monoclinic Al11CoLa (No. 12) / r2SCAN / plasma frequency: 5.21 eV / root-mean-square Fermi velocity: 6.55 ×10⁵ m/s / product of resistivity and mean free path: 13.0 ×10⁻¹⁶ Ω m² / minimum unscreened plasma frequency: 4.17 eV / ω_p,max: 6.12 eV / resistivity scaling figure of merit ρλ for the best axis: 9.84 ×10⁻¹⁶ Ω m²
cubic BiMgNi4 (No. 216) / r2SCAN / plasma frequency: 3.06 eV / root-mean-square Fermi velocity: 2.40 ×10⁵ m/s / product of resistivity and mean free path: 13.1 ×10⁻¹⁶ Ω m²